CsCl-type LiMg
functional: DFT (r2SCAN)
bulk modulus: 27 GPa

ordered InP0.5Sb0.5 (P3m1)
functional: PET-OMat-S+D3(BJ) (machine-learned potential)
bulk modulus: 49 GPa

Sc4InAlGa2N8 (P2/m)
functional: DFT (PBEsol)
bulk modulus: 188 GPa

WCrSi4 (Cmmm)
functional: SevenNet-0 (machine-learned potential)
bulk modulus: 222 GPa

RuSeTe (Pmn21)
functional: DFT (PBE)
bulk modulus: 117 GPa

Li2Ga2SeS3 (Cm)
functional: PET-OMAD-S (machine-learned potential)
bulk modulus: 41 GPa

ordered ZnSe0.5S0.5 (P-4m2)
functional: DFT (r2SCAN)
bulk modulus: 71 GPa

Mg2ZnCd5O8 (Pm)
functional: MACE-MPA-0+D3(BJ) (machine-learned potential)
bulk modulus: 104 GPa